Simulation summary

When LiAuIn2Te4 (space group I-42m) is calculated with r²SCAN+rVV10 shifted to the HSE06 gap, the index of refraction at 589 nm for light polarized perpendicular to the c-axis is 3.46 and the real part of the refractive index for E ∥ c at 589 nm is 3.60.

We ran DFT (r2SCAN) on Sc3Pd2Al4 (space group C2/m) and found that its elastic constant C44 is 62.5 GPa, its elastic constant C55 is 70.1 GPa, its elastic constant C66 is 64.1 GPa, its elastic constant C15 is -16.9 GPa, its elastic constant C25 is -13.2 GPa and its elastic constant C35 is -14.9 GPa.